Computed values

According to LAK on r²SCAN geometries, an In atom (with a share of the trapped electrons; neighbours O at 2.07, 2.10 and 2.36 Å; nearest metal In at 2.93 Å; 1.79 Å from the defect) at an O vacancy holding one H (charge -1; as H on metal; the missing O was bonded to 2 In and 1 Zn; nearest metals In at 1.8 Å, In at 1.8 Å, Zn at 2.0 Å, Ga at 3.0 Å and Ga at 3.4 Å) in amorphous InGaZnO4 quenched at 3 K/ps (remark: such values missed their lab check, which had only other elements; a learned potential made the glass; metals trap two of the electrons, and in HSE06 such forms are almost never as stable as charge +1) has an indium-115 quadrupolar coupling C_Q of 390 MHz and a quadrupole asymmetry parameter η of 0.76.
According to HSE06 on r²SCAN geometries, an In atom (bonded to 5 O; 3.12 Å from the defect) at interstitial H (charge +1; as a hydroxyl; nearest metals In at 2.5 Å, In at 2.8 Å, In at 2.9 Å, In at 3.1 Å and In at 3.1 Å) in amorphous InGaZnO_x (In/Ga/Zn molar ratio 3/1/1) (remark: such values missed their lab check, which had only other elements; a learned potential made the glass) has an indium-115 quadrupolar coupling C_Q of 201 MHz.